According to HSE06 with independent particles, TaON in P2_1/c, No. 14 (wavelength: 193) has an absorption coefficient at 193 nm on HSE06's bands of 84.57 per μm and an electronic permittivity by independent particles on HSE06's bands of 5.98.